DFT results

Calculations on the Ge-Si pair (Ge_Si–Si_i) in Si (charge +1, spin 1/2, about Cs symmetry, nucleus: Si with 4 Si at 2.35 to 2.38 Å, 3.06 Å from the atom with the most spin, mean of 2 alike) with hybrid DFT (HSE06) (remark: this charge is never the stable one) yield an atomic spin population (Voronoi partitioning) of 0.022 electrons, a net s-electron spin within the atom's projector augmented-wave sphere of 0.002 electrons, an integrated p spin density inside the atomic PAW sphere of 0.003 electrons and an atomic d spin population ρd (PAW sphere) of 0.002 electrons.